Simulation summary

At the r2SCAN meta-GGA level, neutral interstitial Cu in rhombohedral SrNi2TeO6 (space group R3) (40-atom simulation cell, with respect to the elemental phases) shows a formation enthalpy of 2.4 eV.
According to HSE06 hybrid DFT, a neutral vacant W site (next to 1 Ge and 9 Si) in orthorhombic VW4Ge2Si8 (space group Fmm2) (45-atom simulation cell, with respect to the elemental phases) (remark: doubtful: it includes the strain energy of another functional's geometry) has a formation enthalpy of 3.7 eV.
At the MACE-MPA-0 (machine-learned potential) level, a neutral Zn antisite on the Si site (8-fold site) in tetragonal Sc2Pt4ZnSi3 (space group P-4m2) (30-atom simulation cell, with respect to the elemental phases) shows a formation enthalpy of 0.4 eV.
At the r2SCAN meta-GGA level, a neutral Te vacancy (next to 2 Cr, 1 In and 1 V) in InCr3VTe8 (space group R3m) (26-atom cell, from the pure elements) shows a formation enthalpy of 1.7 eV.
According to HSE06 hybrid DFT, a neutral S antisite on the Te site in monoclinic Ge2TeS2 (space group Cc) (30-atom simulation cell, with respect to the elemental phases) has a formation enthalpy of -0.5 eV.
According to HSE06 hybrid DFT, a neutral Ta vacancy in Ta3Pd (space group Pm-3n) (32-atom cell, Pd-rich) (remark: doubtful: it includes the strain energy of another functional's geometry) has a formation enthalpy of 2.3 eV.
At the r2SCAN+D3(BJ) level, a neutral Ti antisite on the Pd site (site 1 of 4) in tetragonal Mg2TiPd9 (space group P4/mmm) (48-atom simulation cell, with respect to the elemental phases) (remark: doubtful) shows a formation enthalpy of -0.7 eV.
According to PET-OMat-S (machine-learned potential), a neutral vacant Br site (next to 8 Br, 2 La, 1 Na and 1 Sr) in trigonal NaSrLaBr6 (space group P3) (27-atom simulation cell, with respect to the elemental phases) has a formation enthalpy of 2.8 eV.
According to MS-PBEl, a neutral Co antisite on the S site in rhombohedral CoTeS2 (space group R-3m) (28-atom simulation cell, with respect to the elemental phases) (remark: doubtful: it includes the strain energy of another functional's geometry) has a formation enthalpy of 2.2 eV.
According to optB88-vdW, a neutral vacant N site (next to 6 Hf) in monoclinic Hf4NbC2N3 (space group C2/m) (30-atom simulation cell, with respect to the elemental phases) (remark: doubtful: it includes the strain energy of another functional's geometry) has a formation enthalpy of 4.0 eV.
According to r2SCAN meta-GGA, a neutral vacant Ti site (site 1 of 3) in triclinic Ti5N2 (space group P-1) (28-atom supercell, N-rich conditions) has a formation enthalpy of 2.1 eV.
At the r2SCAN meta-GGA level, a neutral vacant Ti site in tetragonal Zr2TiGe2 (space group P4/mbm) (30-atom simulation cell, with respect to the elemental phases) shows a formation enthalpy of 2.5 eV.
According to r2SCAN+SOC, a neutral vacant Zn site (next to 2 Ni and 8 Zn) in triclinic HfNiZn11 (space group P-1) (26-atom simulation cell, with respect to the elemental phases) has a formation enthalpy of 1.1 eV.
At the DFT-LDA level, a neutral Zn antisite on the Ge site in trigonal Y3PdZn3Ge2 (space group P31m) (54-atom simulation cell, with respect to the elemental phases) (remark: doubtful: it includes the strain energy of another functional's geometry) shows a formation enthalpy of 1.4 eV.
According to DFT-LDA, a neutral vacant Te site (next to 1 Cd, 2 Mg and 1 Zn) in orthorhombic Mg2CdZnTe4 (space group Amm2) (48-atom simulation cell, with respect to the elemental phases) (remark: doubtful: it includes the strain energy of another functional's geometry) has a formation enthalpy of 3.0 eV.
At the r2SCAN meta-GGA level, a neutral vacant Co site (site 1 of 4) in orthorhombic TiTaIr2Co4 (space group Pmm2) (32-atom simulation cell, with respect to the elemental phases) shows a formation enthalpy of 2.3 eV.
At the DFT (PBEsol) level, a neutral Se vacancy (site 1 of 6) in Cd5Hg3Se6Te2 (space group P1) (32-atom cell, from the pure elements) shows a formation enthalpy of 1.8 eV.
At the DFT (PBEsol) level, a neutral Ir vacancy in Nb3Ru7Ir2 (space group P-4m2) (48-atom cell, from the pure elements) shows a formation enthalpy of 3.4 eV.
According to HSE06 hybrid DFT, a neutral V vacancy (6-fold site) in V5GaGe2 (space group C2/c) (32-atom cell, from the pure elements) (remark: doubtful: it includes the strain energy of another functional's geometry) has a formation enthalpy of 2.7 eV.
According to r2SCAN meta-GGA, a neutral vacant Al site in hexagonal MgV4AlC2 (space group P-6m2) (32-atom simulation cell, with respect to the elemental phases) has a formation enthalpy of 3.1 eV.
According to DFT (PBEsol), a neutral Al-on-In antisite (site 1 of 2) in In2GaAl3P6 (space group C2) (36-atom cell, from the pure elements) has a formation enthalpy of -0.8 eV.
According to r2SCAN meta-GGA, a neutral vacant Tl site in monoclinic NaTlS3 (space group Cm) (30-atom simulation cell, with respect to the elemental phases) has a formation enthalpy of 1.4 eV.
At the r2SCAN meta-GGA level, a neutral Zn vacancy (next to 4 Cu, 2 Rh and 6 Zn) in RhCu2Zn5 (space group C2/m) (32-atom cell, from the pure elements) shows a formation enthalpy of 1.2 eV.
At the DFT (PBEsol) level, a neutral vacant S site (site 1 of 6) in monoclinic ScIn3S6 (space group P21/m) (40-atom simulation cell, with respect to the elemental phases) shows a formation enthalpy of 1.7 eV.
At the DFT (PBEsol) level, a neutral Mn-on-Zr antisite in ZrNbMn4 (space group F-43m) (24-atom cell, from the pure elements) shows a formation enthalpy of 0.9 eV.
At the HSE06 hybrid DFT level, a neutral Ge vacancy (site 1 of 2) in SrLaIr4Ge4 (space group P4/mmm) (30-atom cell, from the pure elements) (remark: doubtful: it includes the strain energy of another functional's geometry) shows a formation enthalpy of 3.1 eV.
At the MACE-MPA-0 (machine-learned potential) level, a neutral vacant C site in hexagonal Ta4C2SiGe (space group P-6m2) (32-atom simulation cell, with respect to the elemental phases) shows a formation enthalpy of 1.8 eV.
According to HSE06 hybrid DFT, a neutral Au antisite on the In site (site 4 of 4) in orthorhombic Au7AgIn6Sn2 (space group Pmm2) (32-atom simulation cell, with respect to the elemental phases) (remark: doubtful: it includes the strain energy of another functional's geometry) has a formation enthalpy of 0.7 eV.
At the MACE-MPA-0 (machine-learned potential) level, a neutral vacant Se site (site 4 of 4) in trigonal In8Te3Se4S (space group P3m1) (48-atom simulation cell, with respect to the elemental phases) (remark: doubtful: it includes the strain energy of another functional's geometry) shows a formation enthalpy of 2.1 eV.
At the DFT (PBEsol) level, a neutral O vacancy (next to 2 Ru) in LiBa3Ru2O9 (space group P-3m1) (30-atom cell, from the pure elements) shows a formation enthalpy of 3.1 eV.
According to vdW-DF3-opt2, neutral interstitial C in trigonal PdNi3In6 (space group P3m1) (30-atom simulation cell, with respect to the elemental phases) (remark: doubtful: it includes the strain energy of another functional's geometry) has a formation enthalpy of 3.5 eV.
According to GAM, a neutral Mn-on-Cu antisite in CuMn2Se4 (space group Fd-3m) (28-atom cell, from the pure elements) (remark: doubtful: it includes the strain energy of another functional's geometry) has a formation enthalpy of -0.6 eV.